Calculated properties

bare Si(100) slab with p(2×2) dimer buckling, surface Si atom (bonded to 3 Si, and to Si of the adsorbate; 0.3 Å below the adsorbate-free surface's top heavy atom) beside reacted SiMeCl3 (split into CH3Cl2Si (on Si) and Cl (on Si)), adsorbate coverage of 0.85 per nm² | r2SCAN+rVV10 (remark: other products may be lower) | shortest bond length Si-Si 2.35 Å | longest bond length Si-Si 2.41 Å | bond length Si-Si (to the adsorbate) 2.33 Å
pristine (001) facet of C54-type TiSi2, surface Si atom (bonded to 3 Si and 4 Ti, and to O of the adsorbate; level with the adsorbate-free surface's top heavy atom) beside intact adsorbed HCOOH, adsorbate coverage of 0.64 per nm² | r2SCAN+rVV10 (remark: the thin slab distorts; the surface is metastable, as it has a lower form) | shortest bond length Si-Si 2.51 Å | longest bond length Si-Si 2.61 Å | shortest bond length Si-Ti 2.58 Å | longest bond length Si-Ti 2.98 Å | bond length Si-O (to the adsorbate) 1.84 Å